At the r2SCAN+U level, Co2ZnSbO6 (P1) shows a field gradient Vzz (Zn) of 3.91 ×10²¹ V/m², a field gradient's asymmetry (Zn) of 0.06, a quadrupole coupling size (Zn) of 11.5 MHz, a highest NQR line (Zn) of 3.45 MHz, a field gradient Vzz (Sb) of 5.49 ×10²¹ V/m² and a field gradient's asymmetry (Sb) of 0.32.